{"compound": "single Co atom adsorbed on Cu(100)", "method": "r2SCAN+rVV10", "adatom–Cu bond length (shortest) at the most stable site [Å]": 2.40, "had at the global-minimum site (zero at the clean surface's outermost atom) [Å]": 1.59, "Bader charge at the preferred adsorption site [e]": 0.15, "absolute value of the Hirshfeld-projected spin moment on the adatom, most stable site [Bohr magnetons]": 2.11}